Computed values

Formula	System	Functional	Remark	Thermochemical threshold energy at 0 K [eV]
the gas-phase dissociative ionization e⁻ + HfCl4(PMe3) → HfCl4⁺ + PMe3 + 2 e⁻	-	PBE0-D3(BJ)//ωB97X-D3(BJ)	not checked against measurements	12.36
gas-phase dissociative ionization e⁻ + Re(NMe2) → Re⁺ + NMe2 + 2 e⁻	-	CCSD(T)//ωB97X-D3(BJ)	not checked against measurements	9.83
gas-phase dissociative electron attachment e⁻ + TaMeCl → TaCl⁻ + CH3	-	CCSD(T)//ωB97X-D3(BJ)	not checked against measurements; includes a large, rough spin-orbit shift; a ground state's spin is unsure	1.73
gas-phase dissociative ionization e⁻ + BH(NMe2) → B(NMe2) + H⁺ + 2 e⁻	-	PBE0-D3(BJ)//ωB97X-D3(BJ)	not checked against measurements	16.77
dissociative attachment (e + TiS → Ti⁻ + S, gas phase)	-	B2GP-PLYP-D3(BJ)//ωB97X-D3(BJ)	not checked against measurements	4.63
gas-phase dissociative electron attachment e⁻ + AsMe2(NHMe) → AsMe(NHMe)⁻ + CH3	-	CCSD(T)//ωB97X-D3(BJ)	not checked against measurements	1.95
Rh(CO)⁻ formation through loss of neutral N₂ in DEA to gaseous Rh(CO)(N₂)	-	B2GP-PLYP-D3(BJ)//ωB97X-D3(BJ)	not checked against measurements	-0.68
gas-phase ion-pair formation e⁻ + Mo(dmae) → Mo⁻ + dmae⁺ (rearranged) + e⁻	dmae: 2-dimethylaminoethoxo	r²SCAN-D4//ωB97X-D3(BJ)	not checked against measurements	7.90
gas-phase dissociative electron attachment e⁻ + NHEt → C2H5 + NH⁻	parent molecule: ethylaminyl radical	PBE0-D3(BJ)//ωB97X-D3(BJ)	not checked against measurements	3.11
the gas-phase dissociative electron attachment e⁻ + ZrO(OH)2 → Zr(OH)2⁻ + O	-	PBE0-D3(BJ)//ωB97X-D3(BJ)	not checked against measurements	6.86
gas-phase dissociative electron attachment e⁻ + Mg(vinyl)Cl → MgCl⁻ + C2H3	-	B2GP-PLYP-D3(BJ)//ωB97X-D3(BJ)	not checked against measurements	1.52
gas-phase ion-pair dissociation e⁻ + W(CF₃)F₅ → W(CF₃)F₄⁺ (rearranged) + F⁻ + e⁻	-	PBE0-D3(BJ)//ωB97X-D3(BJ)	not checked against measurements	10.06
GaCl₂⁻ formation through loss of neutral GeH₃ in DEA to gaseous Ga(GeH₃)Cl₂	-	r²SCAN-D4//ωB97X-D3(BJ)	not checked against measurements	-0.24
gas-phase ion-pair formation e⁻ + ScCl3(NCMe) → ScCl2(NCMe)⁺ + Cl⁻ + e⁻	NCMe: acetonitrile	r²SCAN-D4//ωB97X-D3(BJ)	not checked against measurements	7.46
gas-phase electron-impact dissociative ionization SiH₃I + e⁻ → I⁺ + SiH₃ + 2e⁻	-	B2GP-PLYP-D3(BJ)//ωB97X-D3(BJ)	not checked against measurements	13.37
gas-phase ion-pair formation e⁻ + GeMeI3 → GeMeI2⁺ + I⁻ + e⁻	-	CCSD(T)//ωB97X-D3(BJ)	not checked against measurements	6.82
dissociative electron attachment to gas-phase ReF yielding F⁻ and Re	-	B2GP-PLYP-D3(BJ)//ωB97X-D3(BJ)	not checked against measurements; includes a large, rough spin-orbit shift; a ground state's spin is unsure	1.06
electron attachment to an isolated Co(CO)₂(NO)(OH₂) molecule with dissociation into neutral Co(CO)₂(OH₂) and the NO⁻ anion	-	r²SCAN-D4//ωB97X-D3(BJ)	not checked against measurements	2.12
gas-phase electron-impact dissociative ionization NbF₄ + e⁻ → F⁺ + NbF₃ + 2e⁻	-	PBE0-D3(BJ)//ωB97X-D3(BJ)	not checked against measurements; a ground state's spin is unsure	23.03
the gas-phase dissociative electron attachment e⁻ + WF5(NHtBu) → WF4(NHtBu)⁻ + F	-	ωB97M-V//ωB97X-D3(BJ)	not checked against measurements	2.68
gas-phase dissociative ionization e⁻ + GaH(NMe2)2 → GaH(NMe2) + NMe2⁺ + 2 e⁻	-	B2GP-PLYP-D3(BJ)//ωB97X-D3(BJ)	not checked against measurements; a ground state's spin is unsure; the ion is taken intact, though it has a lower isomer	12.06
dissociative electron capture by gaseous GeI₄ to give GeI₃⁻ and atomic iodine	-	r²SCAN-D4//ωB97X-D3(BJ)	not checked against measurements	-1.47
the gas-phase dissociative electron attachment e⁻ + BeMe2 → BeMe⁻ + CH3	-	CCSD(T)//ωB97X-D3(BJ)	not checked against measurements	3.33
gas-phase ion-pair formation e⁻ + ZnCl2(PMe3) → ZnCl2⁻ + PMe3⁺ + e⁻	-	B2GP-PLYP-D3(BJ)//ωB97X-D3(BJ)	not checked against measurements	7.70
gas-phase dissociative ionization e⁻ + TaF5(thf) → TaF5⁺ + THF + 2 e⁻	thf: tetrahydrofuran	r²SCAN-D4//ωB97X-D3(BJ)	not checked against measurements	14.58
gas-phase SiH₃⁺ formation via e⁻ + Mg(SiH₃)₂ → Mg(SiH₃) + SiH₃⁺ + 2e⁻	-	r²SCAN-D4//ωB97X-D3(BJ)	not checked against measurements	10.65
gas-phase dissociative ionization e⁻ + Hf(NEtMe)2 → Hf(NEtMe)⁺ + NEtMe + 2 e⁻	-	B2GP-PLYP-D3(BJ)//ωB97X-D3(BJ)	not checked against measurements	9.69
gas-phase dissociative ionization e⁻ + AsH(OMe) → AsH⁺ + OCH3 + 2 e⁻	-	r²SCAN-D4//ωB97X-D3(BJ)	not checked against measurements	12.44
reaction TeHI(g) + e⁻ → TeH⁺(g) + I⁻(g) + e⁻	-	PBE0-D3(BJ)//ωB97X-D3(BJ)	not checked against measurements	7.74
reaction GeOI₂(g) + e⁻ → GeI₂⁺(g) + O⁻(g) + e⁻	-	ωB97M-V//ωB97X-D3(BJ)	not checked against measurements	10.91
P(SiH₃)⁻ formation through loss of neutral SiH₃ in DEA to gaseous P(SiH₃)₂	-	r²SCAN-D4//ωB97X-D3(BJ)	not checked against measurements	1.16
gas-phase dissociative electron attachment e⁻ + AlH(nBu) → Al(nBu) + H⁻	-	ωB97M-V//ωB97X-D3(BJ)	not checked against measurements	1.15